DFT results

| formula | functional | remark | rate per path of hopping in the second easiest direction (25 °C) [s⁻¹] | rate per path of hopping in the second easiest direction (100 °C) [s⁻¹] | rate per path of hopping in the second easiest direction (250 °C) [s⁻¹] | rate per path of hopping in the second easiest direction (400 °C) [s⁻¹] |
|---|---|---|---|---|---|---|
| Cr adatom on bare AlN(10-10) | transition-state theory on rev-vdW-DF2 with r2SCAN+rVV10's prefactor | the same calculation in r2SCAN+rVV10 missed its lab check on barriers; assumes that the spin changes freely along the path | 1.3e-07 | 0.0013 | 45 | 15000 |
| isolated S adatom on clean wurtzite ZnO(10-10) | transition-state theory on PBEsol with r2SCAN+rVV10's prefactor | the same calculation in r2SCAN+rVV10 missed its lab check on barriers; assumes that the spin changes freely along the path | 1.1e-10 | 4.4e-06 | 0.79 | 650 |
| Mg adatom on bare GaAs(110) | transition-state theory on rev-vdW-DF2 with r2SCAN+rVV10's prefactor | the same calculation in r2SCAN+rVV10 missed its lab check on barriers | 1.8e-05 | 0.059 | 590 | 97000 |
| single Co atom adsorbed on Ru(10-10) | transition-state theory on PBEsol | the same calculation in r2SCAN+rVV10 missed its lab check on barriers | 3.8e-06 | 0.014 | 170 | 31000 |
| single Zr atom adsorbed on Al(110) | transition-state theory on r2SCAN+rVV10 | this method missed its lab check on barriers; the adatom is metastable, as it's lower once it enters or rearranges the surface | 2.1e-26 | 1e-18 | 5.7e-10 | 4.1e-05 |